{"compound": "NbReMo2Se8 (niobium rhenium molybdenum selenide)", "space_group": "Pmm2", "method": "rVV10", "ΔH_f [eV atom⁻¹]": -0.5}
{"compound": "MgMn5SSe5", "space_group": "Cm", "method": "DFT (r2SCAN)", "remark": "not the ground state", "ΔH_f [eV atom⁻¹]": -1.0}
{"compound": "Ag-Pt compound Ag2Pt5", "space_group": "I4/mmm", "method": "DFT (r2SCAN)", "ΔH_f [eV atom⁻¹]": 0.0}
{"compound": "Ba2HfS2Se2", "space_group": "I4/mmm", "method": "SG4", "ΔH_f [eV atom⁻¹]": -1.9}